Task: estimate the DD-r²SCAN result for B_Si-P_Si in α-quartz SiO2 (net magnetization 1 μB (q = +1), 0 μB (q = 0), metastable geometry for q = 0) (remark: the carrier changes its orbital on the way; from an extrapolated curve; such barriers missed their lab check, and real ones can be far lower).
Answer: classical barrier for hole capture at charge state 0 (configuration-coordinate diagram) 0.14 eV

Task: estimate the DD-PBE0 on HSE06 geometries result for Ti_Hf-H_i in Hf1 O4 Zr1 (Pc) (polar orthorhombic phase, Hf and Zr in alternate (001) planes, charge -3, spin 1, about C1 symmetry, nucleus: Hf with 7 O at 2.06 to 2.23 Å, 3.47 Å from the atom with the most spin) (remark: hardly checked against measurements for such a metal; the isotropic part lacks core polarization).
Answer: isotropic hyperfine coupling constant of ¹⁷⁷Hf 5.23 MHz and axial part (A∥ − A_iso)/2 of the ¹⁷⁷Hf hyperfine tensor -0.15 MHz

Q: What does r²SCAN on r²SCAN+rVV10 geometries give for one triplet O2 molecule in ZrO2 in non-crystalline form (min.-energy site, 1 cell, d(center–nearest atom) = 2.09 Å in pristine glass, min. contact d(O···O) = 2.39 Å) (remark: not checked against measurements; a learned potential made the glass; bonds of the glass change; the search can miss sites where the gas takes an electron or reacts)?
A: The incorporation energy relative to the isolated gas species (negative if bound) is 1.13 eV.

Task: estimate the hybrid DFT (HSE06) result for Al_B-C_B in hexagonal BN (at the measured lattice, charge 0, spin 1/2, about C1 symmetry, nucleus: B with 3 N at 1.43 to 1.44 Å, 2.47 Å from the atom with the most spin).
Answer: boron-11 quadrupole coupling constant (QCC) 3.50 MHz, EFG asymmetry (V_xx − V_yy)/V_zz 0.05, net spin within the atom's Voronoi cell 0.033 electrons, atomic s spin population ρ_s (PAW sphere) 0.001 electrons and site-projected net spin of p character (PAW sphere) 0.017 electrons

Q: What does ωB97M-V//ωB97X-D3(BJ) give for the gas-phase dissociative ionization e⁻ + MnCp(CO)2(CNMe) → MnCp(CO)(CNMe) + CO⁺ + 2 e⁻ (CNMe: methyl isocyanide) (remark: the double hybrid and the other functionals disagree; a ground state's spin is unsure)?
A: The thermochemical threshold at 0 K is 15.90 eV.

Q: What does optB88-vdW//rev-vdW-DF2 give for CHCCHCHCO adsorbed on Pt(111) (remark: the same calculation in rev-vdW-DF2 missed its lab check)?
A: The formation energy taking CH4(g), H2O(g) and H2(g) as reference states is 5.65 eV.

Q: What does BEEF-vdW on rev-vdW-DF2 geometries give for an ordered monolayer of the phosphonic acid C6H6F9O3P (R-PO(OH)2 → RPO3H* + ½ H2, R = 1H,1H,2H,2H-perfluorohexyl) on pristine (0001) facet of Co (grafting density 3.81 molecules/nm², 2 per simulation cell) (remark: this kind of calculation missed its lab check; such changes were mostly too negative)?
A: The work function difference (coated minus uncoated) is -0.11 eV.

Task: estimate the r²SCAN+rVV10 on rev-vdW-DF2 geometries result for an ordered monolayer of the thiol C4H10S (R-SH → RS* + H*, R = butyl, H* on a surface anion) on clean β-Ga2O3 (010) surface (grafting density 4.37 molecules/nm², 3 per simulation cell) (remark: not checked against measurements; the uncoated surface has a lower, rebuilt form).
Answer: energy of reaction per attached molecule starting from the unfunctionalised substrate and the gas (negative if downhill) -2.41 eV

Task: estimate the transition-state theory on RPBE with r²SCAN+rVV10's prefactor result for Au/Cu(110) (single adatom) (remark: the same calculation in r2SCAN+rVV10 missed its lab check on barriers).
Answer: adatom hop rate per path along the second-easiest diffusion direction at 25 °C 0.12 s⁻¹, adatom hop rate per path along the second-easiest diffusion direction at 100 °C 55 s⁻¹, adatom hop rate per path along the second-easiest diffusion direction at 250 °C 60000 s⁻¹ and adatom hop rate per path along the second-easiest diffusion direction at 400 °C 2.9e+06 s⁻¹

Task: estimate the hybrid DFT (HSE06) result for As_C-C_i in cubic diamond (C) (charge +2, spin 1/2, about Cs symmetry, nucleus: C with 3 C at 1.31 to 1.43 Å, part of the defect and with the most spin).
Answer: smallest-magnitude principal component of the carbon-13 HFC tensor 48.0 MHz, intermediate-magnitude principal value of the ¹³C hyperfine tensor 50.0 MHz, ¹³C hyperfine principal value A_zz (largest in magnitude) 256 MHz and core-polarization contribution to the ¹³C isotropic hyperfine coupling constant -80.3 MHz

Task: estimate the HISS result for O_i defect in amorphous In-Ga-Zn oxide, cation ratio In:Ga:Zn = 2:1:2 (site where it relaxes to a peroxide ion in the 0 charge state, one O coordinated to Zn at 1.94 and 1.95 Å, the other to Ga at 1.90 Å and Zn at 2.10 Å, Fermi level at the CBM, relative to ½O2) (remark: a learned potential made the glass; not checked against measurements, and a related check on crystals missed; one site in one model; includes a lasting rearrangement of the glass).
Answer: formation energy in charge state -2 -1.63 eV

Q: What does ωB97M(2) with measured sublimation enthalpies and rev-vdW-DF2's formation energy of the solid give for the reaction Co(CH2CHCH2)(CO)3(g) + 2 SiH2I2(g) → CoSi2(s) + 3/2 C2H2(g) + 3 CO(g) + 3 H2(g) + 2 I2(g) (remark: the same calculation in ωB97M-V missed its lab check)?
A: The Δ_rH(298 K) is 8.01 eV.